{"compound": "GaAl2In3N5As", "space_group": "Cm, #8", "method": "mBEEF", "remark": "doubtful: it includes the strain energy of another functional's geometry", "excess enthalpy over a mechanical mixture of Cm In3Ga3N5As and Cm In3Al3N5As [meV per atom]": -9.998}